First-principles data

r2SCAN run on orthorhombic CaLaAgS₃ (space group Pnma, No. 62) finished: energy separation between the two highest valence bands = 0.13 eV
r2SCAN+rVV10 run on SrSmCuTe3 (space group Cmcm) finished: energy separation between the two highest valence bands = 0.00 eV
r2SCAN+rVV10 run on TlAuPSe2S (space group C2/m) finished: energy separation between the two highest valence bands = 0.48 eV
r2SCAN run on monoclinic K₂BaCeO₄ (space group P2/m, No. 10) finished: energy separation between the two highest valence bands = 0.13 eV
r2SCAN run on monoclinic SrInF₅ (space group C2/c, No. 15) finished: energy separation between the two highest valence bands = 0.00 eV
r2SCAN+rVV10 run on tetragonal Cs₂PtI₂Br₄ (space group I4/mmm, No. 139) finished: energy separation between the two highest valence bands = 0.00 eV
r2SCAN run on cubic ZrRhSb (space group F4̄3m, No. 216) finished: energy separation between the two highest valence bands = 0.00 eV
r2SCAN+rVV10 run on triclinic C₁₂H₁₅ClN₄O₇ (space group P1̄, No. 2) finished: energy separation between the two highest valence bands = 0.06 eV
r2SCAN+rVV10 run on RbNa2I3 (space group Immm) finished: energy separation between the two highest valence bands = 0.03 eV
r2SCAN+rVV10 run on monoclinic C₂H₄O (space group P2₁/c, No. 14) finished: energy separation between the two highest valence bands = 0.00 eV
r2SCAN run on monoclinic Sr₄AlNbO₈ (space group P2₁/c, No. 14) finished: energy separation between the two highest valence bands = 0.00 eV
r2SCAN run on Ca2PdO3 (space group Immm) finished: energy separation between the two highest valence bands = 0.35 eV
r2SCAN+rVV10 run on trigonal Ba₃Bi₂ (space group P3̄m1, No. 164) finished: energy separation between the two highest valence bands = 0.94 eV
r2SCAN run on monoclinic PaVO₅ (space group C2/c, No. 15) finished: energy separation between the two highest valence bands = 0.27 eV
r2SCAN+rVV10 run on monoclinic Rb₃DyY₂Se₆ (space group C2/m, No. 12) finished: energy separation between the two highest valence bands = 0.00 eV
r2SCAN+rVV10 run on tetragonal TlAgI₂ (space group I4/mcm, No. 140) finished: energy separation between the two highest valence bands = 0.31 eV
r2SCAN+rVV10 run on vacancy-ordered double perovskite potassium hexachlorotitanate(IV) finished: energy separation between the two highest valence bands = 0.00 eV
r2SCAN run on Na₁.₅Li₁.₅AlF₆ garnet finished: energy separation between the two highest valence bands = 0.00 eV
r2SCAN+rVV10 run on C8H5NO2 (space group P-1) finished: energy separation between the two highest valence bands = 0.06 eV
r2SCAN+rVV10 run on triclinic C₁₂H₁₄N₄ (space group P1̄, No. 2) finished: energy separation between the two highest valence bands = 0.11 eV
r2SCAN run on Rb2CO3 (space group P21/c) finished: energy separation between the two highest valence bands = 0.00 eV
r2SCAN+rVV10 run on monoclinic RbBeP (space group C2/m, No. 12) finished: energy separation between the two highest valence bands = 0.18 eV
r2SCAN+rVV10 run on monoclinic C₁₉H₁₆BrOP (space group P2₁, No. 4) finished: energy separation between the two highest valence bands = 0.00 eV
r2SCAN run on BeAlH5 (space group C2/c) finished: energy separation between the two highest valence bands = 0.31 eV
r2SCAN+rVV10 run on triclinic C₁₈H₁₄N₄O₂ (space group P1̄, No. 2) finished: energy separation between the two highest valence bands = 0.54 eV
r2SCAN run on Li2Ba2CeO5 (space group C2/m) finished: energy separation between the two highest valence bands = 0.08 eV
r2SCAN run on orthorhombic BaZnOSe (space group Cmcm, No. 63) finished: energy separation between the two highest valence bands = 0.30 eV
r2SCAN+rVV10 run on rhombohedral Li₃Tl₃CdBr₈ (space group R3̄m, No. 166) finished: energy separation between the two highest valence bands = 0.51 eV
r2SCAN run on monoclinic Sr₄O(SeO₃)Se₂ (space group Pm, No. 6) finished: energy separation between the two highest valence bands = 0.09 eV
r2SCAN run on monoclinic CaSbF₅ (space group P2₁/c, No. 14) finished: energy separation between the two highest valence bands = 0.04 eV
r2SCAN run on monoclinic CuP₃O₈ (space group C2/m, No. 12) finished: energy separation between the two highest valence bands = 0.05 eV
r2SCAN+rVV10 run on KNaMgCl4 (space group P21/m) finished: energy separation between the two highest valence bands = 0.02 eV